Simulation summary

| Formula | Space group | Case | Theory | Specific surface energy [J m-2] |
|---|---|---|---|---|
| ferroelectric LiNbO3 | R3c | (01-12) surface | r²SCAN | 0.89 |